Simulation summary

At the ωB97X-D3(BJ) level, the transition state of the gas-phase silylation Ru(CH3)Cp(CO)2 + SiH4 → Ru(SiH3)Cp(CO)2 + CH4 (on the singlet potential energy surface) shows a H-C distance (forming bond) of 1.84 Å and a H-C Mayer bond order (forming bond) of 0.16.
According to ωB97X-D3(BJ), the transition state of the gas-phase reaction Ru(C2H5)Cp(CO)2 + Si(NH2)4 → Ru(NHSi(NH2)3)Cp(CO)2 + C2H6 (singlet path; second reactant: a molecular model of an amino group; surface modeled: silicon nitride) (remark: another of the model's groups binds in the highest saddle, which may lie too low) has a H-C distance (forming bond) of 1.40 Å and a H-C Mayer bond order (forming bond) of 0.46.
At the ωB97X-D3(BJ) level, the transition state of the gas-phase silylation Ir(EtCp)(cod) + SiH4 → Ir(SiH3)(cod) + EtCpH (singlet path, step 1 of 2; EtCpH: 1-ethylcyclopentadiene, cod: 1,5-cyclooctadiene) shows a H-C distance (bond that the reaction forms) of 2.56 Å and a H-C Mayer bond order (bond that the reaction forms) of 0.00.
At the ωB97X-D3(BJ) level, the gas-phase protonolysis TS for SiCl(CH3)3 + HCOOH → SiCl(CH3)2(OCHO) + CH4 (on the singlet potential energy surface) shows a H-C distance (forming bond) of 1.32 Å and a H-C Mayer bond order (forming bond) of 0.47.
According to ωB97X-D3(BJ), the gas-phase reaction Hf(CH3)2Cp2 + Si(NH2)4 → Hf(NHSi(NH2)3)(CH3)2Cp + CpH (second reactant: a molecular model of an amino group; surface modeled: silicon nitride) has a H-C distance (new bond in the second product) of 1.11 Å and a H-C Mayer bond order (new bond in the second product) of 0.92.
At the ωB97X-D3(BJ) level, the reactant complex of the gas-phase reaction Hf(N(CH3)2)3Cp + C6H5OH → Hf(OC6H5)(N(CH3)2)3 + CpH (singlet; second reactant: a molecular model of a phenolic hydroxyl; surface modeled: an oxidised carbon mask, or a resist) shows a H-C distance (bond that the reaction forms) of 2.96 Å and a H-C Mayer bond order (bond that the reaction forms) of 0.00.
At the ωB97X-D3(BJ) level, the gas-phase reaction Hf(N(CH3)2)3Cp + HOSiH2OSiH2OH → Hf(OSiH2OSiH2OH)(N(CH3)2)3 + CpH (second reactant: a molecular model of a pair of neighbouring silanols; surface modeled: silica) shows a H-C distance (new bond in the second product) of 1.11 Å and a H-C Mayer bond order (new bond in the second product) of 0.92.
At the ωB97X-D3(BJ) level, the gas-phase protonolysis TS for SiCl(CH3)3 + CH3OH → SiCl(CH3)2(OCH3) + CH4 (on the singlet potential energy surface) shows a H-C distance (forming bond) of 1.51 Å and a H-C Mayer bond order (forming bond) of 0.32.